DFT results

- Zn2SeTe(110) surface (I-42d), slab thickness = 6.2 Å: WC (remark: doubtful: the result may owe much to the strain of another method's geometry) calculated minimum vertical band gap 1.818 eV [measured: bulk ZnSe0.5Te0.5 (alloy, F-43m): band gap = 2.12 eV]
- InGa2AlS6(001) surface (C2/c), slab thickness = 6.2 Å: SCAN+rVV10 calculated minimum vertical band gap 2.509 eV
- UB2O6 (C2/c), sheet, 1 layer: HSE12s calculated minimum vertical band gap 5.628 eV, harmonic average of the effective mass of holes over crystal directions 4.335 m0
- Rb2NaRhCl6 (P-3m1), (11-20) surface, 10.4 Å film: HSEsol calculated minimum vertical band gap 3.132 eV
- Cs2GeI4 (I4/mmm): HSEsol calculated minimum vertical band gap 1.443 eV, harmonic average of the effective mass of holes over crystal directions 0.154 m0
- NaO(010) surface (Immm), slab thickness = 12.1 Å: HSE06 hybrid DFT calculated minimum vertical band gap 2.926 eV
- Cd4ZnSe2Te3 (Imm2): HSE06 hybrid DFT calculated minimum vertical band gap 1.373 eV
- PbVAsO6(11-20) surface (P312), slab thickness = 7.5 Å: HISS+SOC calculated minimum vertical band gap 3.686 eV
- Cd2Zn3SSe4(100) surface (C2), slab thickness = 18.2 Å: HSE06 hybrid DFT calculated minimum vertical band gap 1.691 eV
- Sr2MgBi2 (Cmc21): HISS calculated minimum vertical band gap 1.249 eV
- TiCl2 (C2/m), ultrathin sheet, thickness 1 layer: EV93 calculated minimum vertical band gap 0.496 eV
- Cd2HgSe2Te(010) surface (Cm), slab thickness = 4.4 Å: HISS calculated minimum vertical band gap 2.761 eV
- Ti3AgS6(11-20) surface (R-3), slab thickness = 5.8 Å: HSE06 hybrid DFT (remark: doubtful) calculated minimum vertical band gap 0.203 eV
- AgBiSF2 (Cmcm): HSE03 calculated minimum vertical band gap 3.597 eV
- InGa4AsSb4(010) surface (Cm), slab thickness = 8.6 Å: HSE06 hybrid DFT calculated minimum vertical band gap 1.443 eV
- Rb2Cd2OSe2(010) surface (C2/m), slab thickness = 10.6 Å: DFT-LDA calculated minimum vertical band gap 1.350 eV
- Al5P4As(010) surface (Cm), slab thickness = 3.9 Å: r2SCAN+D4 calculated minimum vertical band gap 2.666 eV
- Mg2Cd2S3Se (Cm), (010) surface, 10.3 Å film: sX-LDA calculated minimum vertical band gap 2.771 eV
- Na2HgF4(001) surface (C2/m), slab thickness = 15.3 Å: HSEsol calculated minimum vertical band gap 4.277 eV